{"formula": "A15 Nb3Pt", "case": "Y_Nb center, site fraction 1/24", "xc": "DFT-r2SCAN", "substitution energy [eV]": 0.7}